amorphous In-Ga-Zn-O (In:Ga:Zn = 3:1:1), In atom (bonded to 5 O; to 6 O without the defect; 2.63 Å from the defect) at an O vacancy (charge 0; the missing O was bonded to 2 In and 2 Zn; nearest metals Zn at 1.4 Å, Zn at 1.5 Å, In at 2.4 Å, In at 2.6 Å and Zn at 3.6 Å) / LAK on r²SCAN geometries (remark: such values missed their lab check, which had only other elements; a learned potential made the glass) / ¹¹⁵In nuclear quadrupole coupling constant (C_Q): 171 MHz
In2O3 in the amorphous state, In atom (bonded to 6 O at 2.09 to 2.34 Å), quenched, defect-free, sample ID 6 / HSE06 on r²SCAN geometries (remark: such values missed their lab check, which had only other elements; a learned potential made the glass) / ¹¹⁵In nuclear quadrupole coupling constant (C_Q): 172 MHz
non-crystalline In-Zn oxide of metal composition In:Zn = 2:1, In atom (bonded to 6 O; 3.70 Å from the defect) at an O vacancy (charge 0; the missing O was bonded to 2 In and 1 Zn; nearest metals In at 1.5 Å, In at 1.9 Å, Zn at 2.1 Å, Zn at 3.6 Å and In at 3.6 Å) / HSE06 on r²SCAN geometries (remark: such values missed their lab check, which had only other elements; a learned potential made the glass; includes a lasting rearrangement of the glass) / ¹¹⁵In nuclear quadrupole coupling constant (C_Q): 271 MHz
amorphous In-Ga-Zn-O (In:Ga:Zn = 3:2:1), In atom (bonded to 6 O at 2.11 to 2.39 Å), quenched, defect-free, sample ID 4 / HSE06 on r²SCAN geometries (remark: such values missed their lab check, which had only other elements; a learned potential made the glass) / ¹¹⁵In nuclear quadrupole coupling constant (C_Q): 260 MHz
non-crystalline In-Zn oxide of metal composition In:Zn = 5:1, In atom (bonded to 6 O; 3.15 Å from the defect) at an O vacancy holding two H (charge +2; as one H on metal and a hydroxyl; the missing O was bonded to 3 In; nearest metals In at 1.9 Å, In at 2.2 Å, In at 2.7 Å, In at 3.1 Å and In at 3.3 Å) / r²SCAN (remark: such values missed their lab check, which had only other elements; a learned potential made the glass) / ¹¹⁵In nuclear quadrupole coupling constant (C_Q): 90 MHz / quadrupolar asymmetry parameter ηQ: 0.46
amorphous In-Ga-Zn oxide (In:Ga:Zn = 2:1:3), In atom (bonded to 5 O; 2.99 Å from the defect) at an O vacancy (charge 0; the missing O was bonded to 2 In and 1 Zn; nearest metals In at 1.7 Å, In at 2.2 Å, Zn at 2.4 Å, In at 3.0 Å and In at 3.1 Å) / HSE06 on r²SCAN geometries (remark: such values missed their lab check, which had only other elements; a learned potential made the glass) / ¹¹⁵In nuclear quadrupole coupling constant (C_Q): 301 MHz
amorphous In-Ga oxide (In:Ga = 1:1), In atom (bonded to 5 O and 1 H; to 4 O without the defect; 1.86 Å from the defect) at interstitial H (charge -1; as H on metal; nearest metals Ga at 1.8 Å, In at 1.9 Å, In at 3.0 Å, In at 3.6 Å and In at 3.7 Å) / HSE06 on r²SCAN geometries (remark: such values missed their lab check, which had only other elements; a learned potential made the glass; usually not the lowest form at this charge; includes a lasting rearrangement of the glass) / ¹¹⁵In nuclear quadrupole coupling constant (C_Q): 321 MHz
non-crystalline In-Ga oxide of metal composition In:Ga = 2:1, In atom (bonded to 5 O at 2.08 to 2.29 Å), quenched, defect-free, sample ID 7 / r²SCAN (remark: such values missed their lab check, which had only other elements; a learned potential made the glass) / ¹¹⁵In nuclear quadrupole coupling constant (C_Q): 252 MHz / quadrupolar asymmetry parameter ηQ: 0.76